Computed values

tetragonal Sr2MnSbO6 [I4/m] by r2SCAN+U → incompressibility 150 GPa